Simulation summary

Q: What does r2SCAN+U give for monoclinic Sr₂LaMoO₆ (strontium lanthanum molybdenum oxide) (C2/m)?
A: The magnitude of CQ(La) is 59.4 MHz, the frequency of the uppermost La NQR line is 12.1 MHz, the zz component of the Mo electric-field-gradient tensor in its principal axis system is 6.89 ×10²¹ V/m², the Mo-site field-gradient asymmetry parameter is 0.17, the magnitude of CQ(Mo) is 3.66 MHz and the frequency of the uppermost Mo NQR line is 1.09 MHz.

Q: What does r2SCAN give for YHfCo10 (Pmmm)?
A: The Fermi-level density of states g(EF) in the presence of SOC is 0.77 per eV per atom and the cohesive energy per atom with spin-orbit coupling (SOC) is 4.78 eV per atom.